Computed values

At the MACE-MPA-0 (machine-learned potential) level, hexagonal Ta₂HfN₃ (P6̄) shows a ΔEf of -1.19 eV atom⁻¹. At the rSCAN level, tetragonal InAgSi₂O₆ (I4̄2m) (remark: doubtful: it includes the strain energy of another functional's geometry) shows a ΔEf of -1.94 eV atom⁻¹. At the DFT (PBEsol) level, HfSi5C5Sn (P3m1) shows a ΔEf of 0.12 eV atom⁻¹. According to DFT (PBE), rhombohedral FeCuSi₄ (R3̄m) has a ΔEf of -0.13 eV atom⁻¹.